ordered Ba₀.₅Ca₁.₅CoNaN in Fmmm was studied in SevenNet-0 (machine-learned potential), where its atomic volume equals 21.6 Å³ per atom. Gd₂BiO₂ in I4/mmm was studied in r2SCAN, where its average DOS within approximately ±0.4 eV of the Fermi level equals 0.126 states/eV per atom, its spin polarization near E_F equals -3.54 % and its largest local magnetic moment (spin contribution) equals 6.845 μ_B. Within HSE06, neutral V_Ta in TaSnSe₂ in P6₃/mmc (32 atoms per supercell, pure elements as reference) (remark: doubtful: it includes the strain energy of another functional's geometry) is found to have an E_form of 4.06 eV. The (101) face of W₄Rh₅Zn in P4/mmm (8.2 Å thick film) was studied in HSE06 (remark: doubtful: it includes the strain energy of another functional's geometry), where its γ_surf equals 3.05 J m⁻². Within r2SCAN, the (101̄0) face of Cu₅In in P6̄2m (4.0 Å thick film) is found to have a work function Φ of 4.32 eV. Within r²SCAN+SOC, the (101̄0) face of Zr₃Pt₂PdZn₃ in P6̄2m (6.2 Å thick film) is found to have an average DOS within approximately ±0.2 eV of the Fermi level of 0.791 states/eV per atom. O substituting for Cl (site 1 of 2) in Cs4AuHCl2 in P2/m (1 in 8) was studied in r2SCAN, where its ΔE_sub equals 3.12 eV. Within mBEEF, Cr substituting for Mo in NbMoAlC in P63mc (1 in 8) (remark: doubtful: it includes the strain energy of another functional's geometry) is found to have a ΔE_sub of 0.63 eV. Ru3Ir2Co in P-3m1 was studied in PBEsol, where its average DOS within approximately ±0.2 eV of the Fermi level equals 1.058 states/eV per atom, its spin polarization near E_F equals -7.45 % and its largest local magnetic moment (spin contribution) equals 1.279 μ_B. Within r2SCAN, neutral V_Ni (5-fold site) in Sr₂RhNi₃Sb₄ in P4̄m2 (30 atoms per supercell, pure elements as reference) is found to have an E_form of 0.40 eV. A neutral H interstitial in D019 Mg3Y in P63/mmc (24-atom cell, Y-rich) was studied in OFR2 (remark: doubtful: it includes the strain energy of another functional's geometry), where its E_form equals -0.50 eV. Within rVV10, a (0001) film of RhPd (about 9 Å thick ({0001} on the underlying hexagonal axes)) is found to have a calculated VBM–CBM gap of 0.00 eV. Within HSE06+D3(BJ), a sheet of TaMoS2Se2 in Pmc21 (1 layer) (remark: doubtful: it includes the strain energy of another functional's geometry) is found to have a formation energy from the elements of -0.83 eV atom⁻¹. Within PBEsol+DMFT, the (100) face of RuCo₂CuAl₄ in I4/mmm (5.9 Å thick film) is found to have a calculated VBM–CBM gap of 0.00 eV. The (101) face of HfNb₂N in P4/nmm (9.3 Å thick film) was studied in HLE17, where its work function Φ equals 4.15 eV. Within HSE06, the (110) face of TiRu₅Al₄ in P4/mmm (6.4 Å thick film) (remark: doubtful: it includes the strain energy of another functional's geometry) is found to have a γ_surf of 2.57 J m⁻². Within r2SCAN, RbMg₄P₂As in P4/mmm is found to have a unit-cell parameter a of 4.390 Å and a unit cell dimension c of 10.41 Å. The (100) surface of MgLu2Ge2 in P4/mbm (14.1 Å film) was studied in HSE06, where its average DOS within approximately ±0.2 eV of the Fermi level equals 0.211 states/eV per atom. Within SCAN+rVV10, Au_Ru (site 3 of 5) in Ru₉Ir in P6̄m2 (2.78% Au substitution) (remark: doubtful: the average over energy may be far from the value at the Fermi level itself, and can even change the other way) is found to have an average DOS within approximately ±0.4 eV of the Fermi level of 0.797 states/eV per atom. Within LDA, Sn₃TeSe₃ in P2₁/m is found to have an atomic volume of 28.5 Å³ per atom. Sn_Ga in AgGa₂AsSe₂ in I4̄m2 (1 out of 10) was studied in PBEsol, where its ΔE_sub equals 1.07 eV. Within HISS, the (10-10) surface of Co3Pd in P63/mmc (8.9 Å film) (remark: doubtful: the result may owe much to the strain of another method's geometry) is found to have a magnetic moment of 1.58 μB/atom. The (100) face of La₂Rh₂In in P4/mbm (3.8 Å thick film) was studied in r2SCAN, where its average nearest-neighbor distance ⟨d_NN⟩ equals 2.567 Å, its z_max − z_min of the slab's atomic positions equals 3.070 Å and its minimum atomic pair distance r_min equals 2.547 Å. Within MACE-MPA-0 (machine-learned potential), K₂Na₂OBr₂ in I4/mmm (remark: doubtful: the cell and its end members may not have kept one structure) is found to have an alloy formation enthalpy from the I4/mmm parent compounds K₄OBr₂ and Na₄OBr₂ of 67.22 meV/atom. Within optPBE-vdW, O_C in B1 ThC (1 out of 16) is found to have an average DOS within approximately ±0.4 eV of the Fermi level of 0.469 states/eV per atom. Neutral V_Si in Sc₄SiSe₃ in I4/mmm (32 atoms/cell) was studied in MS-PBEl, where its average DOS within approximately ±0.4 eV of the Fermi level equals 0.469 states/eV per atom. Sb_P (next to 1 Al and 3 Ga) in Ga₆AlP₂As₅ in Cm (1 out of 6) was studied in r²SCAN+rVV10, where its ΔE_sub equals 0.94 eV. Within HSE06, Ba₃Sr₃Mg₃Zn₂HgN₃ in Pmmm is found to have a formation energy from the elements of -0.29 eV atom⁻¹. CoPd2 in C2/m was studied in MEAM (force field), where its lowest optical phonon frequency at Γ (imaginary shown as negative) equals 99.41 cm^-1. Within AM05, Rb3NaRu2O8 in P-3m1 is found to have a largest local magnetic moment (spin contribution) of 1.022 μ_B. Sb_Si (next to 3 Fe, 1 Si and 5 Ti) in FeTi₂Si₂ in C2/m (1 out of 12) was studied in r2SCAN (remark: doubtful: the average over energy may be far from the value at the Fermi level itself, and can even change the other way), where its average DOS within approximately ±0.4 eV of the Fermi level equals 0.607 states/eV per atom. Within HSE06, Hf₃NbAl₂ in P3̄m1 is found to have a calculated VBM–CBM gap of 0.00 eV.